{"formula": "Cd2K2Po2S", "sg": "C2/m", "xc": "hybrid DFT (HSE06)", "computed VBM–CBM gap [eV]": 1.53}
{"formula": "Mg3N2 (trimagnesium dinitride)", "sg": "R-3c", "xc": "CAM-B3LYP", "computed VBM–CBM gap [eV]": 5.56, "experiment": "Mg3N2 (anti-bixbyite, Ia-3): band gap = 2.8 eV"}
{"formula": "AlCHf2", "sg": "R-3m", "xc": "hybrid DFT (HSE06)", "computed VBM–CBM gap [eV]": 0.00}
{"formula": "As3HgO6Tl", "sg": "R3", "xc": "HSE03", "computed VBM–CBM gap [eV]": 2.63}
{"formula": "Ag3KSe4Sn", "sg": "P-43m", "xc": "hybrid DFT (HSE06)", "computed VBM–CBM gap [eV]": 1.93}
{"formula": "Ag2BaSe2", "sg": "I4/mmm", "case": "on the lattice of BaAg2S2", "xc": "GLLB-SC", "computed VBM–CBM gap [eV]": 1.81}
{"formula": "MgSc2Se", "sg": "R-3m", "xc": "DFT (r2SCAN)", "computed VBM–CBM gap [eV]": 0.00}
{"formula": "ordered PdNi2Zn0.5Cd2.5", "sg": "I4/mmm", "xc": "HSE12s", "computed VBM–CBM gap [eV]": 0.00}
{"formula": "WVC2", "sg": "R-3m", "xc": "HISS+SOC", "computed VBM–CBM gap [eV]": 0.00}
{"formula": "Al4As6BGa", "sg": "Cm", "xc": "evGW0@r²SCAN", "computed VBM–CBM gap [eV]": 1.54}
{"formula": "BrHfI5Rb2", "sg": "I4mm", "case": "on the lattice of Cs2HfBrI5", "xc": "DD-r²SCANH+SOC", "computed VBM–CBM gap [eV]": 4.02}
{"formula": "ordered Mg0.2Hg0.8S", "sg": "R3m", "xc": "B1WC", "computed VBM–CBM gap [eV]": 0.74}
{"formula": "ordered CsNbTe0.5S0.5Se2", "sg": "P1", "xc": "r²SCAN-L", "computed VBM–CBM gap [eV]": 0.00}
{"formula": "BaGa3In", "sg": "I4mm", "xc": "DFT (LDA)", "computed VBM–CBM gap [eV]": 0.00}
{"formula": "ordered In0.5Al0.5As0.5Sb0.5", "sg": "Pmm2", "xc": "hybrid DFT (HSE06)", "computed VBM–CBM gap [eV]": 0.81}
{"formula": "K2PtS2", "sg": "Immm", "case": "+3% biaxial strain in the (010) plane, other dimensions held", "xc": "M06", "computed VBM–CBM gap [eV]": 3.36}